DFT results

r2SCAN+rVV10 gives monoclinic Sr₂SiSe₄ in P2₁/m an elastic modulus c44 of 16.8 GPa, an elastic modulus c55 of 26.8 GPa, an elastic modulus c66 of 8.1 GPa, an elastic modulus c15 of -14.3 GPa, an elastic modulus c25 of 2.1 GPa and an elastic modulus c35 of 6.4 GPa. r2SCAN+U gives rhombohedral Mg₂FePtO₆ in R3 an elastic modulus c15 of 3.7 GPa. DFT (r2SCAN) gives tetragonal WFe₅Al₂ in I4/mmm an elastic modulus c11 of 253 GPa, an elastic modulus c12 of 9.9 GPa, an elastic modulus c13 of 130 GPa, an elastic modulus c33 of 210 GPa, an elastic modulus c44 of 121 GPa and an elastic modulus c66 of 27.2 GPa. DFT (r2SCAN) gives tetragonal Ti₂CrB₂ in P4/mbm an elastic modulus c11 of 449 GPa, an elastic modulus c12 of 101 GPa, an elastic modulus c13 of 104 GPa, an elastic modulus c33 of 372 GPa, an elastic modulus c44 of 204 GPa and an elastic modulus c66 of 182 GPa. r2SCAN+rVV10 gives Ca2Sn2Bi3 in C2/m an elastic modulus c11 of 53.5 GPa, an elastic modulus c12 of 34.8 GPa, an elastic modulus c13 of 27.4 GPa, an elastic modulus c22 of 63.4 GPa, an elastic modulus c23 of 25.4 GPa and an elastic modulus c33 of 57.5 GPa. DFT (r2SCAN) predicts that monoclinic HfZrNiSi₂ in C2/m has an elastic modulus c46 of 13.2 GPa. DFT (r2SCAN) predicts that tetragonal BaPd₂F₁₁ in I4/mcm has an elastic modulus c11 of 63.1 GPa, an elastic modulus c12 of 41.9 GPa, an elastic modulus c13 of 31.0 GPa, an elastic modulus c33 of 43.5 GPa, an elastic modulus c44 of 18.2 GPa and an elastic modulus c66 of 16.2 GPa. DFT (r2SCAN) predicts that NiIn6 in P4/mmm (remark: elastically unstable) has an elastic modulus c11 of 88.0 GPa, an elastic modulus c12 of 41.0 GPa, an elastic modulus c13 of 36.2 GPa, an elastic modulus c33 of 71.7 GPa, an elastic modulus c44 of -9.8 GPa and an elastic modulus c66 of 23.7 GPa. DFT (r2SCAN) gives tetragonal BaMgAg₂In in I-4m2 an elastic modulus c11 of 53.2 GPa, an elastic modulus c12 of 39.1 GPa, an elastic modulus c13 of 38.5 GPa, an elastic modulus c33 of 62.6 GPa, an elastic modulus c44 of 20.5 GPa and an elastic modulus c66 of 10.8 GPa. DFT (r2SCAN) gives monoclinic Sc₆SbS₅ in C2/m an elastic modulus c46 of 27.3 GPa. DFT (r2SCAN) predicts that monoclinic FeRuTe₄ in P2/m has an elastic modulus c44 of 55.5 GPa, an elastic modulus c55 of 99.5 GPa, an elastic modulus c66 of 83.7 GPa, an elastic modulus c15 of 2.8 GPa, an elastic modulus c25 of 10.7 GPa and an elastic modulus c35 of -10.7 GPa. r2SCAN+rVV10 predicts that Sc4Bi2SbAs in P2/m has an elastic modulus c44 of 57.0 GPa, an elastic modulus c55 of 56.4 GPa, an elastic modulus c66 of 43.4 GPa, an elastic modulus c15 of -18.0 GPa, an elastic modulus c25 of 18.2 GPa and an elastic modulus c35 of 0.5 GPa. DFT (r2SCAN) gives Rh2PdZn9 in P4/mmm an elastic modulus c11 of 171 GPa, an elastic modulus c12 of 135 GPa, an elastic modulus c13 of 124 GPa, an elastic modulus c33 of 178 GPa, an elastic modulus c44 of 74.7 GPa and an elastic modulus c66 of 82.1 GPa. DFT (r2SCAN) gives tetragonal SrAu₂S₄ in I4₁/a an elastic modulus c11 of 71.7 GPa, an elastic modulus c12 of 36.8 GPa, an elastic modulus c13 of 47.8 GPa, an elastic modulus c33 of 162 GPa, an elastic modulus c44 of 23.7 GPa and an elastic modulus c66 of 19.1 GPa. DFT (r2SCAN) predicts that orthorhombic SrGaH₅ in Pnma has an elastic modulus c44 of 13.0 GPa, an elastic modulus c55 of 15.7 GPa and an elastic modulus c66 of 20.1 GPa. r2SCAN+U predicts that triclinic Mn₂FeMoO₆ in P1 has an elastic modulus c11 of 275 GPa, an elastic modulus c12 of 149 GPa, an elastic modulus c13 of 110 GPa, an elastic modulus c22 of 265 GPa, an elastic modulus c23 of 113 GPa and an elastic modulus c33 of 224 GPa. DFT (r2SCAN) predicts that rhombohedral AgIn(SeO₄)₂ in R-3 has an elastic modulus c11 of 85.4 GPa, an elastic modulus c12 of 44.5 GPa, an elastic modulus c13 of 27.1 GPa, an elastic modulus c33 of 46.5 GPa, an elastic modulus c44 of 24.8 GPa and an elastic modulus c14 of 4.5 GPa. DFT (r2SCAN) predicts that Y3Cu2Ge4 in C2/m has an elastic modulus c11 of 160 GPa, an elastic modulus c12 of 60.0 GPa, an elastic modulus c13 of 47.7 GPa, an elastic modulus c22 of 184 GPa, an elastic modulus c23 of 66.1 GPa and an elastic modulus c33 of 179 GPa. DFT (r2SCAN) gives monoclinic Ba₂YCu₅S₆ in C2/m an elastic modulus c11 of 83.7 GPa, an elastic modulus c12 of 39.9 GPa, an elastic modulus c13 of 39.8 GPa, an elastic modulus c22 of 134 GPa, an elastic modulus c23 of 35.7 GPa and an elastic modulus c33 of 124 GPa. r2SCAN+rVV10 predicts that C6H7N3OS in P-1 has an elastic modulus c11 of 17.6 GPa, an elastic modulus c12 of 12.3 GPa, an elastic modulus c13 of 6.8 GPa, an elastic modulus c22 of 100 GPa, an elastic modulus c23 of 15.5 GPa and an elastic modulus c33 of 30.6 GPa. r2SCAN+rVV10 gives triclinic K₇Pt₄(CN)₁₆·6H₂O in P-1 an elastic modulus c45 of 3.4 GPa, an elastic modulus c46 of 0.5 GPa and an elastic modulus c56 of -0.1 GPa. DFT (r2SCAN) gives triclinic Ti₂O(PO₄)₂ in P-1 an elastic modulus c45 of 5.2 GPa, an elastic modulus c46 of 6.3 GPa and an elastic modulus c56 of -3.3 GPa. DFT (r2SCAN) predicts that La3CoC4 in C2/m has an elastic modulus c11 of 253 GPa, an elastic modulus c12 of 42.9 GPa, an elastic modulus c13 of 80.0 GPa, an elastic modulus c22 of 159 GPa, an elastic modulus c23 of 66.1 GPa and an elastic modulus c33 of 129 GPa. r2SCAN+rVV10 gives monoclinic Sr₂Mg₂As₃ in C2/m an elastic modulus c46 of -1.1 GPa.